Computed values

IrPTe (space group Pbca) (temperature: 300) was studied in r²SCAN, where its r2SCAN-BTE phonon thermal conductivity at room temperature, maximised over all directions equals 29.77 W/mK, its κ_L (avg., isotopically pure, 300 K, r2SCAN-BTE) equals 26.61 W/mK, its four-phonon contribution to the total scattering rate of heat-carrying phonons at room temperature (BTE, r2SCAN) equals 4.8 %, its mean free path above which phonons carry half of the heat at room temperature (Boltzmann transport, r²SCAN) equals 119.5 nm, its lattice thermal conductivity along the a axis at room temperature from the Boltzmann transport equation with r2SCAN equals 27.48 W/mK and its BTE-calculated b-direction phonon thermal conductivity κ_ph at room temperature in r2SCAN equals 29.77 W/mK. Nb2SiTe4 (space group P2_1/c) (temperature: 300) was studied in r2SCAN+rVV10, where its r2SCAN-BTE phonon thermal conductivity at room temperature, maximised over all directions equals 18.67 W/mK, its κ_L (avg., isotopically pure, 300 K, r2SCAN-BTE) equals 12.87 W/mK, its four-phonon contribution to the total scattering rate of heat-carrying phonons at room temperature (BTE, r2SCAN) equals 2.3 %, its mean free path above which phonons carry half of the heat at room temperature (Boltzmann transport, r²SCAN) equals 121.3 nm, its lattice thermal conductivity along the a axis at room temperature from the Boltzmann transport equation with r2SCAN equals 3.04 W/mK and its BTE-calculated b-direction phonon thermal conductivity κ_ph at room temperature in r2SCAN equals 17.27 W/mK. Tb2CoGeO6 (space group P21/c) (temperature: 300) was studied in r2SCAN+rVV10 (remark: without scattering by spins), where its r2SCAN-BTE phonon thermal conductivity at room temperature, maximised over all directions equals 7.53 W/mK, its κ_L (avg., isotopically pure, 300 K, r2SCAN-BTE) equals 6.92 W/mK, its lattice thermal conductivity along the a axis at room temperature from the Boltzmann transport equation with r2SCAN equals 6.80 W/mK, its BTE-calculated b-direction phonon thermal conductivity κ_ph at room temperature in r2SCAN equals 6.44 W/mK and its c-axis lattice thermal conductivity at room temperature from the Boltzmann transport equation with r2SCAN equals 7.48 W/mK. Within r2SCAN+rVV10, tetragonal InTlTe2 (space group I4/mcm) (temperature: 300) is found to have a r2SCAN-BTE phonon thermal conductivity at room temperature, maximised over all directions of 1.00 W/mK, a κ_L (avg., isotopically pure, 300 K, r2SCAN-BTE) of 0.54 W/mK, a four-phonon contribution to the total scattering rate of heat-carrying phonons at room temperature (BTE, r2SCAN) of 28.9 %, a mean free path above which phonons carry half of the heat at room temperature (Boltzmann transport, r²SCAN) of 3.8 nm, a lattice thermal conductivity along the a axis at room temperature from the Boltzmann transport equation with r2SCAN of 0.31 W/mK and a BTE-calculated b-direction phonon thermal conductivity κ_ph at room temperature in r2SCAN of 0.31 W/mK. As measured, it has a thermal conductivity of 0.5 W/(m K) (TlSe type). Within r2SCAN+rVV10, Al2HgSiAs4 (space group I-42m) (temperature: 300, grain: 50) is found to have a r2SCAN-BTE phonon thermal conductivity at room temperature, maximised over all directions of 8.09 W/mK, a κ_L (avg., isotopically pure, 300 K, r2SCAN-BTE) of 7.83 W/mK, a four-phonon contribution to the total scattering rate of heat-carrying phonons at room temperature (BTE, r2SCAN) of 18.8 %, a mean free path above which phonons carry half of the heat at room temperature (Boltzmann transport, r²SCAN) of 67.0 nm, a lattice thermal conductivity along the a axis at room temperature from the Boltzmann transport equation with r2SCAN of 8.09 W/mK and a BTE-calculated b-direction phonon thermal conductivity κ_ph at room temperature in r2SCAN of 8.09 W/mK. Cu2HgTiSe4 (space group P-42m) (temperature: 300) was studied in r²SCAN, where its r2SCAN-BTE phonon thermal conductivity at room temperature, maximised over all directions equals 1.66 W/mK, its κ_L (avg., isotopically pure, 300 K, r2SCAN-BTE) equals 1.55 W/mK, its four-phonon contribution to the total scattering rate of heat-carrying phonons at room temperature (BTE, r2SCAN) equals 27.4 %, its mean free path above which phonons carry half of the heat at room temperature (Boltzmann transport, r²SCAN) equals 44.0 nm, its lattice thermal conductivity along the a axis at room temperature from the Boltzmann transport equation with r2SCAN equals 1.66 W/mK and its BTE-calculated b-direction phonon thermal conductivity κ_ph at room temperature in r2SCAN equals 1.66 W/mK. PbLuBi3Si3O13 (space group P63) (temperature: 300) was studied in r²SCAN, where its r2SCAN-BTE phonon thermal conductivity at room temperature, maximised over all directions equals 1.45 W/mK, its κ_L (avg., isotopically pure, 300 K, r2SCAN-BTE) equals 1.38 W/mK, its four-phonon contribution to the total scattering rate of heat-carrying phonons at room temperature (BTE, r2SCAN) equals 10.1 %, its mean free path above which phonons carry half of the heat at room temperature (Boltzmann transport, r²SCAN) equals 29.2 nm, its lattice thermal conductivity along the a axis at room temperature from the Boltzmann transport equation with r2SCAN equals 1.34 W/mK and its BTE-calculated b-direction phonon thermal conductivity κ_ph at room temperature in r2SCAN equals 1.34 W/mK. In2AsP (space group Pmn2_1) was studied in r²SCAN, where its r2SCAN-BTE phonon thermal conductivity at room temperature, maximised over all directions equals 36.26 W/mK. LiInSi (space group P63mc) (temperature: 300) was studied in r2SCAN+rVV10, where its r2SCAN-BTE phonon thermal conductivity at room temperature, maximised over all directions equals 6.79 W/mK, its κ_L (avg., isotopically pure, 300 K, r2SCAN-BTE) equals 5.34 W/mK, its r2SCAN+rVV10 four-phonon scattering fraction for heat-carrying modes at room temperature equals 13 %, its mean free path above which phonons carry half of the heat at room temperature (Boltzmann transport, r²SCAN) equals 83.4 nm, its lattice thermal conductivity along the a axis at room temperature from the Boltzmann transport equation with r2SCAN equals 4.59 W/mK and its BTE-calculated b-direction phonon thermal conductivity κ_ph at room temperature in r2SCAN equals 4.59 W/mK. Within r2SCAN+rVV10, MgO (temperature: 300) is found to have a r2SCAN-BTE phonon thermal conductivity at room temperature, maximised over all directions of 62.66 W/mK, a κ_L (avg., isotopically pure, 300 K, r2SCAN-BTE) of 72.33 W/mK, a four-phonon contribution to the total scattering rate of heat-carrying phonons at room temperature (BTE, r2SCAN) of 10.0 %, a mean free path above which phonons carry half of the heat at room temperature (Boltzmann transport, r²SCAN) of 44.8 nm, a lattice thermal conductivity along the a axis at room temperature from the Boltzmann transport equation with r2SCAN of 62.66 W/mK and a BTE-calculated b-direction phonon thermal conductivity κ_ph at room temperature in r2SCAN of 62.66 W/mK. As measured, it has a thermal conductivity of 36 W/(m K) (approximate value). Within r²SCAN, InAuSiTe4 (space group I-4) (temperature: 300) is found to have a r2SCAN-BTE phonon thermal conductivity at room temperature, maximised over all directions of 0.97 W/mK, a κ_L (avg., isotopically pure, 300 K, r2SCAN-BTE) of 0.91 W/mK, a four-phonon contribution to the total scattering rate of heat-carrying phonons at room temperature (BTE, r2SCAN) of 17.1 %, a mean free path above which phonons carry half of the heat at room temperature (Boltzmann transport, r²SCAN) of 48.5 nm, a lattice thermal conductivity along the a axis at room temperature from the Boltzmann transport equation with r2SCAN of 0.97 W/mK and a BTE-calculated b-direction phonon thermal conductivity κ_ph at room temperature in r2SCAN of 0.97 W/mK. Te3S (space group P3121) (temperature: 300) was studied in r2SCAN+rVV10, where its r2SCAN-BTE phonon thermal conductivity at room temperature, maximised over all directions equals 1.77 W/mK, its κ_L (avg., isotopically pure, 300 K, r2SCAN-BTE) equals 1.21 W/mK, its four-phonon contribution to the total scattering rate of heat-carrying phonons at room temperature (BTE, r2SCAN) equals 8.0 %, its mean free path above which phonons carry half of the heat at room temperature (Boltzmann transport, r²SCAN) equals 22.5 nm, its lattice thermal conductivity along the a axis at room temperature from the Boltzmann transport equation with r2SCAN equals 0.92 W/mK and its BTE-calculated b-direction phonon thermal conductivity κ_ph at room temperature in r2SCAN equals 0.92 W/mK. Ga4GeSb2Se (space group I-42m) was studied in r2SCAN+rVV10, where its r2SCAN-BTE phonon thermal conductivity at room temperature, maximised over all directions equals 10.20 W/mK. AlInZnO4 (space group Cmcm) was studied in r²SCAN, where its r2SCAN-BTE phonon thermal conductivity at room temperature, maximised over all directions equals 20.88 W/mK. Within r²SCAN, Cs5GeAs3 (space group Pnma) (temperature: 300) is found to have a r2SCAN-BTE phonon thermal conductivity at room temperature, maximised over all directions of 0.28 W/mK, a κ_L (avg., isotopically pure, 300 K, r2SCAN-BTE) of 0.24 W/mK, a four-phonon contribution to the total scattering rate of heat-carrying phonons at room temperature (BTE, r2SCAN) of 16.9 %, a mean free path above which phonons carry half of the heat at room temperature (Boltzmann transport, r²SCAN) of 5.0 nm, a lattice thermal conductivity along the a axis at room temperature from the Boltzmann transport equation with r2SCAN of 0.22 W/mK and a BTE-calculated b-direction phonon thermal conductivity κ_ph at room temperature in r2SCAN of 0.28 W/mK. GaMn2Ge2N5 (space group C222) (temperature: 300) was studied in r²SCAN (remark: without scattering by spins), where its r2SCAN-BTE phonon thermal conductivity at room temperature, maximised over all directions equals 46.11 W/mK, its κ_L (avg., isotopically pure, 300 K, r2SCAN-BTE) equals 45.47 W/mK, its lattice thermal conductivity along the a axis at room temperature from the Boltzmann transport equation with r2SCAN equals 46.11 W/mK, its BTE-calculated b-direction phonon thermal conductivity κ_ph at room temperature in r2SCAN equals 40.33 W/mK and its c-axis lattice thermal conductivity at room temperature from the Boltzmann transport equation with r2SCAN equals 44.91 W/mK. Cd3Mg7Se2S8 (space group P3m1) (temperature: 300) was studied in r²SCAN, where its r2SCAN-BTE phonon thermal conductivity at room temperature, maximised over all directions equals 11.51 W/mK, its κ_L (avg., isotopically pure, 300 K, r2SCAN-BTE) equals 8.92 W/mK, its four-phonon contribution to the total scattering rate of heat-carrying phonons at room temperature (BTE, r2SCAN) equals 17.0 %, its mean free path above which phonons carry half of the heat at room temperature (Boltzmann transport, r²SCAN) equals 30.7 nm, its lattice thermal conductivity along the a axis at room temperature from the Boltzmann transport equation with r2SCAN equals 11.51 W/mK and its BTE-calculated b-direction phonon thermal conductivity κ_ph at room temperature in r2SCAN equals 11.51 W/mK. Within r²SCAN, BePo (space group P6_3mc) (temperature: 300) is found to have a r2SCAN-BTE phonon thermal conductivity at room temperature, maximised over all directions of 36.72 W/mK, a κ_L (avg., isotopically pure, 300 K, r2SCAN-BTE) of 36.18 W/mK, a four-phonon contribution to the total scattering rate of heat-carrying phonons at room temperature (BTE, r2SCAN) of 10.2 %, a mean free path above which phonons carry half of the heat at room temperature (Boltzmann transport, r²SCAN) of 116.0 nm, a lattice thermal conductivity along the a axis at room temperature from the Boltzmann transport equation with r2SCAN of 36.72 W/mK and a BTE-calculated b-direction phonon thermal conductivity κ_ph at room temperature in r2SCAN of 36.72 W/mK. Ag2ZnSiTe4 (space group I-42m) (temperature: 300) was studied in r2SCAN+rVV10, where its r2SCAN-BTE phonon thermal conductivity at room temperature, maximised over all directions equals 1.39 W/mK, its κ_L (avg., isotopically pure, 300 K, r2SCAN-BTE) equals 1.25 W/mK, its four-phonon contribution to the total scattering rate of heat-carrying phonons at room temperature (BTE, r2SCAN) equals 22.2 %, its mean free path above which phonons carry half of the heat at room temperature (Boltzmann transport, r²SCAN) equals 14.6 nm, its lattice thermal conductivity along the a axis at room temperature from the Boltzmann transport equation with r2SCAN equals 1.39 W/mK and its BTE-calculated b-direction phonon thermal conductivity κ_ph at room temperature in r2SCAN equals 1.39 W/mK. Within r²SCAN, Al2SnO5 (space group Pbam) (temperature: 300, grain: 20) is found to have a r2SCAN-BTE phonon thermal conductivity at room temperature, maximised over all directions of 32.92 W/mK, a κ_L (avg., isotopically pure, 300 K, r2SCAN-BTE) of 20.15 W/mK, a four-phonon contribution to the total scattering rate of heat-carrying phonons at room temperature (BTE, r2SCAN) of 18.0 %, a mean free path above which phonons carry half of the heat at room temperature (Boltzmann transport, r²SCAN) of 73.4 nm, a lattice thermal conductivity along the a axis at room temperature from the Boltzmann transport equation with r2SCAN of 12.81 W/mK and a BTE-calculated b-direction phonon thermal conductivity κ_ph at room temperature in r2SCAN of 13.98 W/mK. Within r²SCAN, MgAs2O6 (space group P-31m) (temperature: 300, grain: 20) is found to have a r2SCAN-BTE phonon thermal conductivity at room temperature, maximised over all directions of 24.77 W/mK, a κ_L (avg., isotopically pure, 300 K, r2SCAN-BTE) of 19.81 W/mK, a four-phonon contribution to the total scattering rate of heat-carrying phonons at room temperature (BTE, r2SCAN) of 4.0 %, a mean free path above which phonons carry half of the heat at room temperature (Boltzmann transport, r²SCAN) of 44.9 nm, a lattice thermal conductivity along the a axis at room temperature from the Boltzmann transport equation with r2SCAN of 24.77 W/mK and a BTE-calculated b-direction phonon thermal conductivity κ_ph at room temperature in r2SCAN of 24.77 W/mK. Within r²SCAN, InAuZn2Te4 (space group I-4) is found to have a r2SCAN-BTE phonon thermal conductivity at room temperature, maximised over all directions of 1.04 W/mK. Al4MgSiP6 (space group I2_12_12_1) was studied in r²SCAN, where its r2SCAN-BTE phonon thermal conductivity at room temperature, maximised over all directions equals 46.97 W/mK. Zn2Si2As3P (space group C2) was studied in r²SCAN, where its r2SCAN-BTE phonon thermal conductivity at room temperature, maximised over all directions equals 21.96 W/mK.